With B3LYP-D3(BJ), we obtain for HF with acetic acid, 200 °C, 15000 Pa (remark: the pressure is the additive's, beside 1,000 Pa of HF) a helper's saddle energy on nitride of -0.28 eV and a helper's saddle energy on oxide of 0.12 eV.